| Crystal | Space group | Case | Theory | Remark | Result |
|---|---|---|---|---|---|
| TaNbW2Co8 | P3m1 | -3% uniaxial strain along [1-100] | PET-OMat-S (machine-learned potential) | - | strain energy per atom 11.39 meV per atom; tension-positive uniaxial stress -10.09 GPa |
| tetragonal PdMoTiTa | P4mm, #99 | applied [100]–[001] shear of +4.5% | EAM (force field) | - | strain energy per atom 9.822 meV per atom; shearing stress 4.122 GPa |
| monoclinic Pt5Yb | Cm, #8 | (001)-plane biaxial strain: +2% | SevenNet-l3i5 (machine-learned potential) | doubtful: the cells may differ in a second way, such as a distortion that only some of them made, so their differences needn't come from the stated change | strain energy per atom -13.14 meV per atom; mean in-plane normal stress in the tension-positive convention 0.918 GPa |
| orthorhombic CoYSm | Immm, #71 | (100)-plane biaxial strain: -0.5% | MACE-MPA-0 (machine-learned potential) | - | strain energy per atom 0.283 meV per atom; mean in-plane normal stress in the tension-positive convention -0.369 GPa |
| anatase (TiO2) | - | (001)-plane biaxial strain: -1% | PBEsol | - | strain energy per atom 2.022 meV per atom; mean in-plane normal stress in the tension-positive convention -2.730 GPa |
| perovskite TiLaO3 | Pnma, #62 | +1.6% uniaxial deformation along [001] | PET-OMAD-S (machine-learned potential) | - | strain energy per atom 0.742 meV per atom; tension-positive uniaxial stress 0.975 GPa |
| tetragonal ZrSiS | P4/nmm, #129 | (110)-plane biaxial strain: -3% | WC | - | strain energy per atom 34.93 meV per atom; mean in-plane normal stress in the tension-positive convention -11.91 GPa |
| tetragonal SnCu5Si | P4/mmm, #123 | -3% uniaxial deformation along [110] | PET-OMat-S (machine-learned potential) | - | strain energy per atom 2.777 meV per atom; tension-positive uniaxial stress -2.211 GPa |
| tetragonal TiSrO3 | I4/mcm, #140 | (001) biaxial strain, ε_∥ = -3%, ε_⊥ = 0 | PBEsol | - | strain energy per atom 30.37 meV per atom; mean in-plane normal stress in the tension-positive convention -14.22 GPa |
| CsUCuSe3 | Cmcm | +1.5% biaxial strain in the (100) plane | SevenNet-l3i5 (machine-learned potential) | - | strain energy per atom 2.305 meV per atom; mean in-plane normal stress in the tension-positive convention 0.796 GPa |
| KRb3Li4Te4 | I4mm | -0.5% biaxial strain in the (001) plane | PBEsol | - | strain energy per atom 0.164 meV per atom; mean in-plane normal stress in the tension-positive convention -0.176 GPa |
| BaFe4O7 | P63/m | +1.5% uniaxial strain along [1-100] | MACE-MPA-0 (machine-learned potential) | not the ground state | strain energy per atom 1.173 meV per atom; tension-positive uniaxial stress 1.797 GPa |